Within WC, TiGe2O6 [C2, monoclinic] (remark: doubtful: it includes the strain energy of another functional's geometry) is found to have a formation energy from the elements of -2.1 eV per atom.
Within r2SCAN+rVV10+SOC, a Pb_Ga center in InGaPSb [P3m1, trigonal] (at a (0001) biaxial strain of +2% (ordered structure's axes), site fraction 1/9) is found to have an average DOS within approximately ±0.4 eV of the Fermi level of 0.166 states/eV per atom.
Au3CuSn4 [C2/m] was studied in DFT (PBEsol), where its minimum nearest-neighbour distance equals 2.599 Å.
As measured, CsI (Pm-3m) has an electron affinity of 0.1 eV. Within DFT (PBEsol), the B2 CsI(110) surface (d_slab = 19.1 Å) is found to have an electron affinity of 1.5 eV.
A Cl_Te center in a sheet of HfSeTe (1 out of 12) was studied in DFT (PBEsol) (remark: doubtful), where its energy of substitution equals -1.3 eV.
CsK2GaCl6 [Fm-3m, cubic] was studied in DFT (PBEsol), where its ρ_calc equals 2.479 g cm⁻³, its average nearest-neighbour interatomic distance equals 2.747 Å, its unit-cell edge length a equals 10.98 Å, its avg. distance from Cs to its 6 NNs equals 3.125 Å and its avg. distance from K to its 6 NNs equals 3.899 Å.
HgZnSeTe [P3m1, trigonal] was studied in PBE+D3(BJ), where its elastic constant C44 equals 11.56 GPa, its isotropic Poisson ratio (VRH) equals 0.381, its polycrystalline longitudinal elastic wave velocity vl equals 3.247 km s⁻¹, its vt (polycrystal) equals 1.423 km s⁻¹ and its Debye characteristic temperature from elastic data equals 155.2 K.
the LiAg2Cd(110) surface [Fm-3m, cubic] (d_slab = 6.9 Å) was studied in r2SCAN+D4 (remark: doubtful), where its average DOS within approximately ±0.2 eV of the Fermi level equals 0.360 states/eV per atom.
Within LAK, a Sn_Sb center in Ga3SbS4 [I4/mmm, tetragonal] (1 out of 4) (remark: doubtful: it includes the strain energy of another functional's geometry) is found to have an energy of substitution of -0.6 eV.
Within r2SCAN meta-GGA, ordered Al0.5Ga0.5Sb [P-4m2, tetragonal] is found to have an atomic volume of 29 Å^3/atom.
A (100)-oriented film of NbAl3 (approximately 8 Å thick, with Ga on the outermost Al sites) was studied in DFT (PBEsol), where its average nearest-neighbour interatomic distance equals 2.675 Å, its thickness d from the bottommost to the topmost atom equals 5.811 Å and its nearest-neighbor distance between a substituted site and the rest of the film equals 2.673 Å.
A Sb_Ge center in ordered Sn0.5Ge0.25Si0.25 [R3m, rhombohedral] (dopant: Sb, 14.3%) was studied in r2SCAN meta-GGA, where its unit-cell edge length a equals 4.337 Å, its c lattice constant equals 21.19 Å, its ⟨d⟩ from the doped site to its 4 NNs equals 2.792 Å and its relative change in mean atomic volume equals 2.361 %.
Within r2SCAN+D3(BJ), a sheet of 1T-TiSe2 [P-3m1] (2 layers) (remark: doubtful) is found to have a work function φ of 5.4 eV.
Within WC, the (001) surface of W2Ag [Fmmm] (6.9 Å film) is found to have an average DOS within approximately ±0.2 eV of the Fermi level of 0.994 states/eV per atom.
Within PW91, a Cu_Co center (site 4 of 4) in VCo4Ni3Si4 [Pm, monoclinic] (dopant: Cu, 25%) is found to have an average DOS within approximately ±0.4 eV of the Fermi level of 0.746 states/eV per atom, a spin polarisation near the Fermi level of -1.73 %, a total spin magnetic moment of the cell of 0.954 μB and a highest spin magnetic moment among all atomic sites of 0.321 μB.
A V_Te^{0} center in a sheet of MoSTe (supercell size: 36 atoms, reference: pure elements) was studied in DFT (PBEsol) (remark: doubtful: it includes the strain energy of another functional's geometry), where its defect formation energy equals 2.0 eV.
Within HSE06 hybrid DFT, the TaAs(110) surface [I4_1md, tetragonal] (d_slab = 6.1 Å) is found to have a work function φ of 4.1 eV.
Within vdW-DF-cx, the (110) surface of ScInN2 [P4/mmm] (11.4 Å film) is found to have a valence band maximum below the vacuum level of 3.9 eV.
Within HSE06@PBE, the Ge(001) surface [P4_32_12, tetragonal] (hydrogen-terminated film, 5.3 Å thick) is found to have a calculated band gap Eg of 2.5 eV.
the PdNi(100) surface [Pmmn, orthorhombic] (d_slab = 9.4 Å) was studied in DFT (PBE), where its average DOS within approximately ±0.2 eV of the Fermi level equals 1.790 states/eV per atom, its spin polarisation near the Fermi level equals -79.64 % and its highest spin magnetic moment among all atomic sites equals 0.938 μB.
Within r2SCAN+SOC, the TiNb2N3(010) surface [Cmcm, orthorhombic] (d_slab = 7.6 Å) is found to have a work function φ of 3.8 eV.
Within r2SCAN meta-GGA, the 2H-Si0.5Ge0.5(10-10) surface (hydrogen-terminated film, 10.2 Å thick) is found to have an electron affinity of 3.5 eV.
the ordered Mg0.5Zn0.5Se(11-20) surface [R3m, rhombohedral] (d_slab = 6.1 Å) was studied in DFT (PBEsol), where its surface energy γ equals 0.5 J/m^2.
Measurements on undoped MgF2 (P42/mnm) find an optical gap of 11.8 eV (single crystal). Within DFT (PBEsol), an O_F center in rutile MgF2 (doped with 12.5% oxygen and biaxially strained by -2.4% in the (001) plane) is found to have a calculated largest energy gap near the Fermi level of 4.869 eV and a calculated energy separation between the highest filled and lowest empty states of 0.826 eV.
Within DFT (PBEsol), TiMoCo [Ima2, orthorhombic] is found to have an average DOS within approximately ±0.4 eV of the Fermi level of 1.071 states/eV per atom.
When PbTe (Fm-3m) is measured, the electron affinity is 4.6 eV. the rocksalt PbTe(001) surface (d_slab = 12.9 Å) was studied in DFT (PBEsol), where its electron affinity equals 3.6 eV.
Within HSEsol, MgCrO4 [Cmcm, orthorhombic] is found to have a calculated band gap Eg of 3.7 eV.
Within DFT (PBEsol), the (110) surface of rock-salt YBi [Fm-3m] (11.0 Å film) is found to have a work function φ of 3.9 eV.
Ca3Au3PSb2 [P-6, hexagonal] was studied in DFT-LDA, where its average DOS within approximately ±0.4 eV of the Fermi level equals 0.124 states/eV per atom.
the C(110) surface [Fd-3m, cubic] (hydrogen-terminated film, 20.1 Å thick) was studied in HSE06@PBE, where its valence band maximum below the vacuum level equals 3.5 eV.
A neutral Zr interstitial in Ba2ZrTiO6 [Fm-3m] (30-atom cell) was studied in DFT (PBEsol) (remark: doubtful: the moment doesn't fit the electron count, so bands are partly filled on this k-mesh), where its total spin magnetic moment of the cell equals 0.653 μB and its highest spin magnetic moment among all atomic sites equals 0.093 μB.
Within PET-OMat-S (machine-learned potential), the NaCl-type LiBr(001) surface (d_slab = 13.8 Å) is found to have a surface energy γ of 0.1 J/m^2.